| formula | case | method | remark | result |
|---|---|---|---|---|
| IrO* → Ir* + O* on Ir(100) | - | harmonic transition-state theory on r2SCAN+rVV10//rev-vdW-DF2 | the same calculation in rev-vdW-DF2 missed its lab check on barriers; a much lower path may exist | log10 of the forward rate constant in s⁻¹ (200 °C) -5.0; log10 of the forward rate constant in s⁻¹ (300 °C) -1.9; log10 of the forward rate constant in s⁻¹ (400 °C) 0.2; log10 of the backward rate constant in s⁻¹ (300 °C, per site at unit coverages) 6.2 |
| bond scission in (CH3)2NNH2* to give N(CH3)2* and NH2* on Mo(110) with a pre-existing NH adlayer of density 10.7 nm⁻² | surface cell area 1.12 nm² | harmonic transition-state theory on r2SCAN+rVV10//rev-vdW-DF2 | the same calculation in rev-vdW-DF2 missed its lab check on clean surfaces' barriers; may be too fast, as any rise to the separated fragments isn't counted; further bonds break past the saddle | log10 of the forward rate constant in s⁻¹ (200 °C) 5.3; log10 of the forward rate constant in s⁻¹ (300 °C) 6.5; log10 of the forward rate constant in s⁻¹ (400 °C) 7.4 |